First-principles data

We ran r2SCAN+U on KMnCl3·2H2O (P-1, No. 2) and found that its average on-site plus induced spin moment μ_s per Mn is 5 μ_B.